Simulation summary

According to r2SCAN, niobium molybdenum silicide (NbMoSi) in P-62m, No. 189 has an average Nb Bader charge of 1.04 e, an average Mo Bader charge of -0.08 e and an average Si Bader charge of -0.96 e.

According to r2SCAN, Hf2BBi in R-3m, No. 166 has an average Hf Bader charge of 1.58 e, an average B Bader charge of -2.24 e and an average Bi Bader charge of -0.91 e.

At the r2SCAN level, copper indium vanadium sulfide (Cu2InVS4) in Ama2, No. 40 shows an average Cu Bader charge of 0.53 e, an average In Bader charge of 0.77 e, an average V Bader charge of 1.52 e and an average S Bader charge of -0.84 e.

At the r2SCAN+rVV10 level, C5H4NO3PSn in P21/c, No. 14 shows an average N Bader charge of -1.35 e, an average H Bader charge of 0.08 e, an average Sn Bader charge of 1.48 e, an average C Bader charge of 0.08 e, an average P Bader charge of 3.71 e and an average O Bader charge of -1.52 e.

According to r2SCAN, calcium nickel silicide (CaNi2Si3) in Cmcm, No. 63 has an average Ca Bader charge of 1.34 e, an average Ni Bader charge of -0.56 e and an average Si Bader charge of -0.07 e.

According to r2SCAN+rVV10, NaYUS4 in Imma has an average Na Bader charge of 0.86 e, an average Y Bader charge of 2.04 e, an average U Bader charge of 2.15 e and an average S Bader charge of -1.26 e.

According to r2SCAN, the Mg-Rh-Ir compound MgRh2Ir in Imm2, No. 44 has an average Mg Bader charge of 1.61 e, an average Rh Bader charge of -0.41 e and an average Ir Bader charge of -0.80 e.

According to r2SCAN, MoNi12Al3 in P4/mmm has an average Mo Bader charge of 0.79 e, an average Ni Bader charge of -0.57 e and an average Al Bader charge of 2.02 e.